First-principles data

La4Cu3Ag [#25] by r2SCAN meta-GGA -> volume 25.9 Å³/atom
BaSr2Ag6 [#191] by r2SCAN meta-GGA -> absorption of a small sphere in water (400 to 700 nm) 33 μm²/μm³, absorption of a small sphere in water (700 to 1350 nm) 8.4 μm²/μm³